Computed values

| formula | space group | theory | result |
|---|---|---|---|
| LaTe2 | Pma2 | DFT-HSE06 | calculated band gap with SOC 0.00 eV |
| CuAm3GeS7 | P63 | DFT-r2SCAN | net magnetization 1.50 μB per atom |